DFT results

Mg2Sn2Se3Te [Amm2, no. 38]
functional: LDA
remark: doubtful: it includes the strain energy of another functional's geometry
formation energy per atom: -0.54 eV/atom

Ca4BiS2Cl [I4/mmm, no. 139]
functional: PET-OMAD-S (machine-learned potential)
second-order elastic constant C44: 20.81 GPa
ν_VRH: 0.250
longitudinal sound velocity vl (polycrystalline): 4.723 km s⁻¹
S-wave velocity of the polycrystalline material: 2.727 km s⁻¹
Debye temperature from elastic constants: 305.6 K